crystal  symmetry  system  functional  smallest principal plasma frequency ħω_p [eV]  second-largest principal plasma energy ħω_p as a fraction of the largest  optical reflectance for 633 nm light [%]  plasmonic FOM (−Re ε/Im ε) at 633 nm  L* colour parameter  red–green coordinate a*
monoclinic Pt3Te22  #8  wavelength: 633, thickness: 10  DFT (r2SCAN)  2.28  0.95  76  1.23  89  0.00